{"formula": "RuMo2Se4", "sg": "P-1", "xc": "DFT-r2SCAN", "volume [Å³ per atom]": 21.7}
{"formula": "Ba2AuZn2", "sg": "C2/m", "xc": "DFT-r2SCAN", "volume [Å³ per atom]": 30.9}
{"formula": "Tl2CuPdCl6", "sg": "I4/mmm", "xc": "DFT-r2SCAN", "nearest neighbours (Cu–Cl) [Å]": 2.31, "nearest neighbours (Pd–Cl) [Å]": 2.41, "nearest neighbours (Tl–Cl) [Å]": 3.45}
{"formula": "Mg4NiZn", "sg": "I4/mcm", "xc": "DFT-r2SCAN", "absorption of a small sphere in water (400 to 700 nm) [μm²/μm³]": 13, "absorption of a small sphere in water (700 to 1350 nm) [μm²/μm³]": 2.7}
{"formula": "Ti3Ni4Bi4", "sg": "I-42m", "xc": "DFT-r2SCAN", "nearest neighbours (Ti–Ni) [Å]": 2.50, "nearest neighbours (Ni–Bi) [Å]": 2.57}
{"formula": "CaLa2SbN", "sg": "P4/mmm", "xc": "r2SCAN+rVV10", "quadrupole coupling size (La) [MHz]": 155, "highest NQR line (La) [MHz]": 33.3, "field gradient Vzz (Sb) [×10²¹ V/m²]": -6.45, "field gradient's asymmetry (Sb)": 0.00, "quadrupole coupling size (Sb) [MHz]": 84.7, "highest NQR line (Sb) [MHz]": 25.4}
{"formula": "Rh4Zn2SnSi", "sg": "P4/mmm", "xc": "DFT-r2SCAN", "unscreened plasma energy of free electrons [eV]": 5.29, "least unscreened plasma energy over polarisations [eV]": 4.91, "lowest plasmon [eV]": 18.90, "sunlight absorbed by an opaque piece [%]": 44, "daylight through a 10 nm film [%]": 30, "width of hyperbolic range [eV]": 0.00}
{"formula": "CaSe4Br6", "sg": "P-1", "xc": "r2SCAN+rVV10", "mean Bader basin volume (Ca) [Å³]": 14.0, "mean Bader basin volume (Se) [Å³]": 23.0, "mean Bader basin volume (Br) [Å³]": 36.8}
{"formula": "CaY2Ga2", "sg": "P4/mbm", "xc": "DFT-r2SCAN", "magnetisation [T]": 0.078, "spin polarisation at Fermi level [%]": 6}
{"formula": "SrSc(PO4)2", "sg": "C2/m", "xc": "DFT-r2SCAN", "theoretical least direct gap [eV]": 1.11}
{"formula": "Ag3ZnGa2", "sg": "Pmmn", "xc": "DFT-r2SCAN", "states at the Fermi level per eV per atom of its element (Ag 4d)": 0.050, "states at the Fermi level per eV per atom of its element (Zn 3d)": 0.007, "states at the Fermi level per eV per atom of its element (Ga 4s)": 0.10, "states at the Fermi level per eV per atom of its element (Ga 4p)": 0.36}
{"formula": "NiGa(BO3)2", "sg": "P-1", "xc": "r2SCAN+U", "elastic constant (C44) [GPa]": 85.1, "elastic constant (C55) [GPa]": 83.2, "elastic constant (C66) [GPa]": 124, "elastic constant (C14) [GPa]": -25.5, "elastic constant (C15) [GPa]": -16.5, "elastic constant (C16) [GPa]": 24.7}
{"formula": "Tl3Cu2CdF9", "sg": "C2", "xc": "r2SCAN+U", "energy above hull [meV/atom]": 9, "density [g/cm³]": 7.54, "formation energy with spin-orbit coupling [eV/atom]": -2.001}
{"formula": "Mn2GaGe", "sg": "I4mm", "xc": "DFT-r2SCAN", "site moments (Ga) [μB]": 0.06, "site moments (Ge) [μB]": -0.05}
{"formula": "LiZnPSe4", "sg": "I-4", "xc": "r2SCAN+rVV10", "elastic constant (C11) [GPa]": 47.2, "elastic constant (C12) [GPa]": 14.5, "elastic constant (C13) [GPa]": 26.0, "elastic constant (C33) [GPa]": 39.4, "elastic constant (C44) [GPa]": 21.4, "elastic constant (C66) [GPa]": 12.1}
{"formula": "K2PrZr(PO4)3", "sg": "P2_13", "xc": "DFT-r2SCAN", "remark": "4f levels left out", "energy above hull [meV/atom]": 25, "density [g/cm³]": 3.39}